Calculated properties

formula, symmetry, system, theory, result
Li3NiH6, C2/m, at the lattice parameters of Li3RhH6, DFT-PBEsol, "near-Fermi-level density of states (DOS, window half-width ≈ 0.2 eV) 0.254 states/eV per atom"
LaPtPdIn2, P4/nmm, -, DFT-PBEsol, a-axis lattice constant 4.260 Å; c-axis length 12.13 Å; mass density 10.11 g/cc; average distance from each atom to its closest neighbor 2.795 Å
ZrTiIr4Cu2, P4/mmm, external pressure of 8 GPa, SOGGA, "near-Fermi-level density of states (DOS, window half-width ≈ 0.4 eV) 0.708 states/eV per atom"
Mg2Ta2O7, Fd-3m, -, DFT (r2SCAN), cell volume per atom 12.0 Å3/atom
RhCuAl3, I4mm, -, hybrid DFT (HSE06), calculated band-gap energy 0.00 eV
Mg2ZnCdO4, P1, "chemically ordered, P1", DFT-PBEsol, threshold energy for strong absorption (10 per micrometer) 3.299 eV; reflectance at 589 nm 14.71 %; 589 nm refractive index 2.244; extinction coefficient k at 589 nm 0.009; 193 nm refractive index 2.017; extinction coefficient k at 193 nm 0.813
La2Nb2C3, C2/m, -, DFT (r2SCAN), mean bond length between the Nb site and its 4 nearest neighbours 2.163 Å
SrAg2SnS4, I222, [010] axis strained uniaxially by -2.4%, hybrid DFT (HSE06), calculated band-gap energy 1.16 eV